Simulation summary

At the r2SCANh level, AuAg2TlS2 (space group C2/c) shows a computed electronic band gap of 1.57 eV. At the DFT (PBEsol) level, K4CdCl6 (space group R-3c) (-3% biaxial strain in the (0001) plane) shows a computed electronic band gap of 4.05 eV. According to r2SCAN meta-GGA, Fe2NiB (space group I-4) (+1% uniaxial strain along [001]) has an electronic density of states near the Fermi level (within about 0.4 eV) of 0.640 states/eV per atom, a spin polarization around the Fermi energy of -50.57 %, a maximum local spin moment of 2.757 μB, an energy difference ΔE with respect to the unstrained lattice of 0.899 meV atom⁻¹ and a uniaxial stress (+ tensile, − compressive) of 2.844 GPa. According to r2SCAN meta-GGA, Rh3CoSb4P4 (space group P1) (on the lattice of CoRh3As4P4) has an average electron effective mass of 0.78 m_0.